Calculated properties

calcium aluminum telluride (CaAl4Te7) [Pmn21, no. 31] | r2SCAN+rVV10 | nearest-neighbour bond length d(Al–Te) 2.59 Å | nearest-neighbour bond length d(Ca–Te) 3.07 Å
Ba8SrB6N12 [Pm-3m, no. 221] | DFT-r2SCAN | bulk modulus B 67.8 GPa
NaTlPuF6 [P-31c] | DFT-r2SCAN | electron effective mass for density of states calculations 21 mₑ | effective density of states in the conduction band at 300 K 2.5e+21 cm^-3 | energy offset of the next same-spin conduction band 0.00 eV | ΔE from CBM to opposite-spin CBM 0.96 eV | hole DOS effective mass 18 mₑ | Nv at 300 K 1.9e+21 cm^-3
AcAgHg2F8 [I-4m2] | DFT-r2SCAN | electron effective mass for density of states calculations 0.48 mₑ | effective density of states in the conduction band at 300 K 8.4e+18 cm^-3 | energy separation between the two lowest conduction bands 2.76 eV | hole effective mass mp* 37 mₑ | hole DOS effective mass 20 mₑ | Nv at 300 K 2.2e+21 cm^-3
TiCrAg [P4/nmm] | DFT-r2SCAN | formation energy 0.01 eV per atom
rubidium americium oxide (RbAmO3) [Pm-3m, no. 221] | DFT-r2SCAN | ΔE to next VB (same spin) 0.32 eV
Hf7Co2Sn2 [Imm2] | DFT-r2SCAN | nearest-neighbour bond length d(Hf–Co) 2.51 Å | nearest-neighbour bond length d(Hf–Sn) 2.94 Å
Heusler Ni2NbGa [Fm-3m] | DFT-r2SCAN | nearest-neighbour bond length d(Ni–Ga) 2.57 Å | nearest-neighbour bond length d(Ni–Nb) 2.57 Å
Ra2LuAmO6 [Fm-3m] | DFT-r2SCAN | ΔE_hull 0.0 meV per atom | cohesion energy 5.81 eV per atom | volumetric mass density 9.82 g cm⁻³ | E_form (SOC) -3.204 eV per atom
NbW4Si10 [I4/mmm] | DFT-r2SCAN | average Bader volume of Nb 13.3 Å3 | average Bader volume of W 15.3 Å3 | average Bader volume of Si 13.0 Å3
Hf-Ta-Bi compound Hf2TaBi [P4/mmm, no. 123] | DFT-r2SCAN | ωp 4.43 eV | Fermi velocity vF (rms) 5.19 ×10⁵ m/s | bulk resistivity × electron mean free path 13.7 ×10⁻¹⁶ Ω m² | min. plasma freq. 3.91 eV | highest plasma frequency ωp in any direction 5.32 eV | ρ × λ (best axis) 10.1 ×10⁻¹⁶ Ω m²
Y2HfNiCu2Al3 [Amm2, no. 38] | DFT-r2SCAN | bare conduction-electron plasma energy Ep 3.52 eV | lowest bare plasma energy over all polarisations 3.06 eV | lowest plasmon energy 14.73 eV | αs (opaque sample) 44 % | visible transmittance T_vis at a film thickness of 10 nm 25 % | energy width ΔE of the hyperbolic window 0.00 eV
Cr-Fe-Al compound CrFe5Al6 [Cmmm, no. 65] | DFT-r2SCAN | average Bader charge of Cr -0.26 e | average Bader charge of Fe -0.99 e | average Bader charge of Al 0.86 e
Mg-Ga compound Mg2Ga7 [P-31m, no. 162] | DFT-r2SCAN | bare conduction-electron plasma energy Ep 8.13 eV | lowest bare plasma energy over all polarisations 6.31 eV | lowest plasmon energy 13.43 eV | localised surface plasmon Q factor (−ε1/ε2) for 633 nm light 0.98 | αs (opaque sample) 18 % | visible transmittance T_vis at a film thickness of 10 nm 10 %
TiCr [P63/mmc] | DFT-r2SCAN | imaginary part of the dielectric constant due to interband transitions at 3 eV 21 | imaginary part of the dielectric constant due to interband transitions at 5 eV 8.5
BaNiIO6 [P312] | DFT-r2SCAN | Ba 5p PDOS per atom integrated over occupied states 5.9 | centre of gravity of the occupied Ba 5p states with respect to the top of the valence band -11.12 eV | Ni 3d PDOS per atom integrated over occupied states 8.1 | centre of gravity of the occupied Ni 3d states with respect to the top of the valence band -2.58 eV | I 5p PDOS per atom integrated over occupied states 1.4 | centre of gravity of the occupied I 5p states with respect to the top of the valence band -7.08 eV
Sc-Ru-Al compound Sc6Ru2Al [Immm, no. 71] | DFT-r2SCAN | real permittivity ε′ at 633 nm -2.6 | optical dielectric constant (imaginary part, 633 nm) 23
C9H7BrN2O [P21/c, no. 14] | r2SCAN+rVV10 | average Bader volume of C 9.6 Å3 | average Bader volume of H 6.2 Å3 | average Bader volume of O 16.5 Å3 | average Bader volume of N 15.9 Å3 | average Bader volume of Br 37.9 Å3
Fe-Co compound Fe5Co2 [C2/m, no. 12] | DFT-r2SCAN | μ_Co 1.98 Bohr magnetons
Ba-Pd-Ag compound BaPdAg [P-6m2, no. 187] | DFT-r2SCAN | nearest-neighbour bond length d(Pd–Ag) 2.70 Å | nearest-neighbour bond length d(Ba–Pd) 3.48 Å
lithium indium gallium fluoride (LiInGa2F8) [P-3, no. 147] | DFT-r2SCAN | electron effective mass for density of states calculations 0.70 mₑ | effective density of states in the conduction band at 300 K 1.5e+19 cm^-3 | energy separation between the two lowest conduction bands 1.68 eV | hole effective mass mp* 4.4 mₑ | hole DOS effective mass 7.9 mₑ | Nv at 300 K 5.6e+20 cm^-3
thallium barium iron bromide (TlBaFe2Br8) [P1, no. 1] | DFT-HSE06 | calculated minimum direct band gap 1.57 eV | calculated Eg (with SOC) 1.56 eV
wurtzite InSb [P63mc] | r2SCAN+rVV10 | ΔE(VB1–VB2) 0.00 eV
Hf-Ni-Zn compound HfNiZn11 [C2/m, no. 12] | DFT-r2SCAN | imaginary part of the dielectric constant due to interband transitions at 0.5 eV 83 | imaginary part of the dielectric constant due to interband transitions at 0.75 eV 64 | imaginary part of the dielectric constant due to interband transitions at 1 eV 43 | imaginary part of the dielectric constant due to interband transitions at 1.25 eV 29 | imaginary part of the dielectric constant due to interband transitions at 1.5 eV 20 | imaginary part of the dielectric constant due to interband transitions at 2 eV 21
strontium calcium titanium oxide (Sr2CaTi3O9) [P4/mmm, no. 123] | DFT-r2SCAN | V/N 11.8 A^3/atom
rubidium sodium plutonium oxide (Rb3NaPu2O9) [P-3m1, no. 164] | DFT-r2SCAN | nearest-neighbour bond length d(Pu–O) 1.91 Å | nearest-neighbour bond length d(Na–O) 2.43 Å | nearest-neighbour bond length d(Rb–O) 3.01 Å
Th4P3N2 [C2/m, no. 12] | DFT-r2SCAN | electronic density of states N(EF) with SO coupling 0.30 per eV per atom
Ca-Rh-Pd compound Ca4RhPd3 [P4/mmm, no. 123] | DFT-r2SCAN | formation energy -0.57 eV per atom
lanthanum aluminum silicide (La4AlSi) [R3m, no. 160] | DFT-r2SCAN | formation energy -0.38 eV per atom
yttrium scandium arsenide (Y3ScAs4) [P2/c, no. 13] | DFT-r2SCAN | nearest-neighbour bond length d(Sc–As) 2.80 Å | nearest-neighbour bond length d(Y–As) 2.86 Å
La(IO3)3 [Cc] | DFT-r2SCAN | O 2p PDOS per atom integrated over occupied states 4.9 | centre of gravity of the occupied O 2p states with respect to the top of the valence band -2.26 eV
UTeI [Pmmn] | r2SCAN+rVV10 | hole DOS effective mass 6.6 mₑ | Nv at 300 K 4.3e+20 cm^-3 | ΔE to next VB (same spin) 0.00 eV